DFT results

Within RPBE, a neutral Hf vacancy (next to 3 C and 3 N) in Hf2ZrCN2 (P3m1) (24-atom cell, from the pure elements) (remark: doubtful: it includes the strain energy of another functional's geometry) is found to have a defect formation energy of 4.32 eV.

A neutral titanium vacancy (next to 6 N) in Ti<sub>2</sub>CN (R-3m) (relative to the pure elements, supercell of 32 atoms) was studied in PET-MAD-S 1.6 (machine-learned potential), where its defect formation energy equals 4.51 eV.